Calculated properties

According to r2SCAN, substitutional Ag on the Ni site at the Σ5(310)[001] symmetric tilt grain boundary of CsCl-type NiAl (3.86 solute atoms per nm²) has a smallest distance between an silver atom and any aluminum atom of 2.71 Å, a smallest distance between an silver atom and any nickel atom of 2.84 Å, a shortest Ag-Ag contact of 2.86 Å and a Δδn (normal expansion, relative to clean GB) of 0.22 Å.

According to r2SCAN, Al segregated at the Σ9 (114)[11̄0] symmetric tilt grain boundary in fcc Cu (one solute atom per 1.08 nm²) (remark: only its sign was checked against measurements) has a Rice-Wang strengthening energy per solute atom (positive = strengthening, negative = embrittling), solute in its most stable site on either fracture surface of -0.08 eV and a change in the Griffith work of interfacial separation due to the solute (most stable site on either fracture surface) of -0.01 J/m².

At the optB88-vdW//rev-vdW-DF2 level, the reaction Ir(chd)* → Ir* + chd* on Ir(111) (chd: 1,3-cyclohexadiene) (remark: this method puts whole depositions too far uphill) shows a reaction energy with each species adsorbed separately of 0.56 eV.

According to B2GP-PLYP-D3(BJ)//ωB97X-D3(BJ), gaseous SeMe(NHMe) (name: methyl(methylamido)selenium) (remark: not checked against measurements; the ion is at best metastable) has an adiabatic electron affinity (optimised anion fragmented but still loosely held together) of -0.08 eV and an anion vertical detachment energy (anion consists of loosely bound fragments) of 2.12 eV.

According to r2SCAN, a ruthenium monosilicide(111) slab [Pm3̄m, cubic] (16.8 Å slab, relaxed in the 1×1 cell, cut between atomic planes 0.84 Å apart, with Ru outermost on one side and Si on the other, on the side cut with Si outermost, for the Si atom 1.39 Å below the outermost atom) has a vertical shift from the bulk lattice site (positive towards the vacuum) of 0.20 Å, a lateral atomic relaxation from the bulk-truncated position of 0.00 Å, a Bader charge of 0.73 e and a closest Si-Ru contact of 2.444 Å.

According to transition-state theory on optB88-vdW//r2SCAN+rVV10, dicarbonyl(methylcyclopentadienyl)(nitrosyl)molybdenum adsorbed on a full inhibitor layer of acetylacetone (enol) (bound by Hacac + NH2* → C5H7O2* + NH3; 3.4 per nm²) on amorphous Si₃N₄ film surface with NH₂ and NH site densities of 4.3 and 4.3 nm⁻², respectively (1.16 nm² cell) (remark: not checked against measurements; one patch of a glass that a learned potential made; the slab has a lower form; with estimated vibrations) has an Ea(molecular desorption, 250 °C) in the Arrhenius rate law of 0.71 eV, a log10 of the rate constant for non-dissociative desorption in s⁻¹ at 150 °C of 9.5, a log10 of the rate constant for non-dissociative desorption in s⁻¹ at 250 °C of 11.1 and a log10 of the rate constant for non-dissociative desorption in s⁻¹ at 350 °C of 12.2.

According to rev-vdW-DF2, the elementary step HCOOH* + Cl* ⟶ HCOO* + HCl* on Cl-precovered Mo(110) at 5.3 Cl per nm² (1.12 nm² cell) (remark: this method missed its lab check on clean surfaces' barriers; an adsorbed state may be short-lived; the layer rearranges into a higher form than its reference, and a lower one may exist; only an estimate, as no saddle converged) has an Ea,rev (from separately adsorbed products) of 0.28 eV.

At the HSE06 (partly with r2SCAN force constants) + T-matrix and Boltzmann transport level, Ga on C's site in C [Fd-3m] (charge -1, no free-carrier scattering) (remark: the same calculation in r2SCAN missed its lab check on dopants that give free carriers) shows a lattice thermal conductivity at 300 K for a defect concentration of 1 × 10¹⁷ cm⁻³ of 2590 W/mK, a phonon heat conductivity for 1 × 10¹⁸ defects per cubic centimetre at 300 K of 2400 W/mK, a lattice thermal conductivity κl (300 K, 1e19 defects/cm³) of 1670 W/mK and a lattice thermal conductivity κL (300 K, 1e20 defects/cm³) of 631 W/mK.

At the HSE06-D3(BJ)//r2SCAN+rVV10 with a ωB97M-V cluster correction level, the etch step (*C)3Si(OH) + HF(g) → (*C)3SiF + H2O(g) (HF replacing OH) on 4H-SiC(0001), with one OH on each top Si atom (0.98 nm² cell) (remark: r2SCAN+rVV10 missed its lab check on barriers; on the hexagonally stacked one of this polytype's two terraces) shows an intrinsic activation barrier (referenced to the adsorbed reactants) of 1.58 eV, a barrier height relative to the separated reactants of 1.14 eV and an energy barrier for the back reaction from the adsorbed product complex of 1.72 eV.

At the LAK + Boltzmann transport with a constant mean free path level, Rh₃LaSi₂ [Imma, orthorhombic] (r2SCAN structure, axes c < a < b) (remark: the same calculation in r2SCAN missed its lab check; so anisotropic that a polycrystal's value can lie far from the mean) shows an ordinary RH at 295 K (H ∥ a, low-field limit, negative if electron-like) of 6.66 ×10⁻¹⁰ m³/C, an ordinary RH (B ∥ b, B → 0, 295 K) of 28.8 ×10⁻¹⁰ m³/C, a normal Hall coefficient at 295 K in a weak magnetic field parallel to c (negative for n-type conduction) of 29.0 ×10⁻¹⁰ m³/C and a direction-averaged initial slope dρ_H/dB of the ordinary Hall resistivity at 295 K (negative if electron-like) of 21.5 ×10⁻¹⁰ m³/C.

At the PBE0-D3(BJ)/SMD//B3LYP-D4 level, the aqueous oxidation of the Si-As bond of Si(OH)3-AsH2 (a cluster model of arsenic-doped silicon) by H2O2 (3 further explicit waters, etchant at 1 mol/L, multistep oxidation) (remark: this method missed its lab check) shows an activation free energy at 25 °C (largest rise from the reactants or any earlier minimum) of 83.0 kJ mol⁻¹ and a base-10 logarithm of the per-bond Eyring rate in s⁻¹ at 25 °C and an etchant concentration of 1 mol L⁻¹ of -1.7.

According to HSE06//r2SCAN+rVV10, the surface obtained from the bare (111) face of bixbyite-structured In₂O₃ by exchanging 3.4 O per nm² for 2 F apiece (1.78 nm² cell) (remark: a rebuilt layer, which a real surface needn't reach) has a shift of the vacuum level from the unmodified surface, relative to the potential deep in the slab of 0.67 eV.